Calculated properties

Q: What does r²SCAN-D4//ωB97X-D3(BJ) give for the gas-phase ion-pair formation e⁻ + InH2(hmds) → InH(hmds)⁺ + H⁻ + e⁻ (hmds: bis(trimethylsilyl)amido) (remark: not checked against measurements)?
A: The thermochemical threshold energy at 0 K is 8.09 eV.

Task: estimate the PBE0-D3(BJ)//ωB97X-D3(BJ) result for dissociative electron attachment to gas-phase InH3(AsH3) yielding H⁻ and InH2(AsH3) (remark: not checked against measurements).
Answer: thermochemical threshold energy at 0 K 2.37 eV

Q: What does r²SCAN-D4//ωB97X-D3(BJ) give for the gas-phase ion-pair formation e⁻ + TeH(NEtMe) → TeH⁻ + NEtMe⁺ (rearranged) + e⁻ (remark: not checked against measurements)?
A: The thermochemical threshold energy at 0 K is 4.80 eV.

Task: estimate the PBE0-D3(BJ)//ωB97X-D3(BJ) result for the gas-phase dissociative electron attachment e⁻ + TiCl3(acac) → TiCl3 + acac⁻ (acac: acetylacetonato) (remark: not checked against measurements).
Answer: thermochemical threshold energy at 0 K 1.06 eV